Calculated properties

PBEsol predicts that H4FeO2Cl2 [C2/m] has a highest spin magnetic moment among all atomic sites of 3.536 Bohr magnetons.